When ordered GaTe0.5Se0.5 in P-6m2 is calculated with HSE06+D3, the total-energy difference E − E(ordered P63mc) is -0.122 meV atom⁻¹.